Calculated properties

B_Ta defect 1.2 Å beneath the Si-terminated (101̄2) surface of TaSi₂, B does not stay on-site when relaxed
functional: BEEF-vdW on rescaled rev-vdW-DF2 geometries
remark: the same calculation in rev-vdW-DF2 missed its lab check on pure metals; metastable, as the impurity lies over 1 eV lower away from the site; reference state: metastable, as the impurity lies lower away from the site
segregation energy (from the like site 4.2 Å deep, negative if this site is favored): -1.40 eV

an isolated pair of neutral Si and Sr atoms, lowest electronic state found, relative to the separate atoms
functional: scalar-relativistic PBE0
remark: not checked against measurements
interaction energy (1.8 Å apart): 4.766 eV
interaction energy (2 Å apart): 2.106 eV
interaction energy (2.2 Å apart): 0.497 eV
interaction energy (2.4 Å apart): -0.639 eV
interaction energy (2.6 Å apart): -1.354 eV